Simulation summary

* GaNi₄Ta (space group No. 12), (100)-oriented surface, d_slab = 4.2 Å: optB88-vdW (remark: doubtful: it includes the strain energy of another functional's geometry) surface energy γ 2.12 J/m²
* CMgN₂ (space group No. 166), (101̄0)-oriented surface, d_slab = 6.6 Å: MACE-MPA-0 (machine-learned potential) surface energy γ 1.23 J/m²
* delafossite CuGaO₂ (space group No. 166), (101̄0)-oriented surface, d_slab = 6.9 Å: LDA (remark: doubtful: it includes the strain energy of another functional's geometry) surface energy γ 1.97 J/m²
* CaMg5Ag2 (space group Immm), (010) surface, 13.0 Å film: GGA-PBEsol surface energy γ 0.80 J/m²
* Ba₃IrO₆ (space group No. 12), (010)-oriented surface, d_slab = 6.0 Å: MACE-MPA-0 (machine-learned potential) (remark: not the ground state) surface energy γ 0.50 J/m²
* Ca2YGa6 (space group P6/mmm), (10-10) surface, 19.0 Å film: WC (remark: doubtful: it includes the strain energy of another functional's geometry) surface energy γ 1.01 J/m²
* As₂Ga₂In₃Sb₃ (space group No. 119), (100)-oriented surface, d_slab = 8.7 Å: HISS (remark: doubtful: it includes the strain energy of another functional's geometry) surface energy γ 0.52 J/m²
* Ca₂RhZn₃ (space group No. 194), (101̄0)-oriented surface, d_slab = 13.8 Å: BEEF-vdW (remark: doubtful: it includes the strain energy of another functional's geometry) surface energy γ 0.71 J/m²
* Ga₃Nb₄Ta (space group No. 140), (101)-oriented surface, d_slab = 11.3 Å: PET-OMAD-S (machine-learned potential) surface energy γ 2.20 J/m²
* CaIrO3 (space group Pnma), (001) surface, 7.9 Å film: LDA (remark: doubtful: it includes the strain energy of another functional's geometry) surface energy γ 2.05 J/m²
* OPRhY (space group No. 129), (100)-oriented surface, d_slab = 3.9 Å: r²SCAN surface energy γ 1.26 J/m²
* AlB₆Hf₂ (space group No. 191), (101̄0)-oriented surface, d_slab = 18.5 Å: GGA-PBEsol surface energy γ 3.61 J/m²
* Cd₃S₂Te₂Zn (space group No. 156), (112̄0)-oriented surface, d_slab = 8.5 Å: r2SCAN+SOC (remark: doubtful: it includes the strain energy of another functional's geometry) surface energy γ 0.25 J/m²
* Ca2Mg4Zn (space group R-3m), (0001) surface, 7.4 Å film: PET-MAD-S 1.6 (machine-learned potential) surface energy γ 0.70 J/m²
* CaHf4Zn5 (space group P4/mmm), (110) surface, 9.4 Å film: r²SCAN surface energy γ 1.53 J/m²
* anti-PbCl2-type Rb₂Te, (001)-oriented surface, d_slab = 10.9 Å: r2SCAN+SOC (remark: doubtful: it includes the strain energy of another functional's geometry) surface energy γ 0.21 J/m²
* TiAuAl (space group P-6m2), (11-20) surface, 4.3 Å film: r2SCAN+SOC (remark: doubtful: it includes the strain energy of another functional's geometry) surface energy γ 1.68 J/m²
* Co₂Ir₂Ru (space group No. 164), (101̄0)-oriented surface, d_slab = 6.9 Å: GGA-PBEsol surface energy γ 3.17 J/m²
* LaNb₂O₆ (space group No. 12), (110)-oriented surface, d_slab = 11.0 Å: r²SCAN surface energy γ 0.75 J/m²
* Ba₂GeO₄ (space group No. 139), (001)-oriented surface, d_slab = 12.9 Å: MACE-MPA-0 (machine-learned potential) surface energy γ 0.42 J/m²
* BiSc₅ (space group No. 65), (010)-oriented surface, d_slab = 20.9 Å: HSE06 (remark: doubtful: it includes the strain energy of another functional's geometry) surface energy γ 1.49 J/m²
* Rh2Ni (space group Pmmn), (010) surface, 9.2 Å film: HSE03 (remark: doubtful: it includes the strain energy of another functional's geometry) surface energy γ 2.08 J/m²
* I₃Tl (space group No. 62), (001)-oriented surface, d_slab = 9.6 Å: r²SCAN surface energy γ 0.08 J/m²
* TcP3 (space group Pnma), (010) surface, 4.6 Å film: HSE06 (remark: doubtful: it includes the strain energy of another functional's geometry) surface energy γ 1.62 J/m²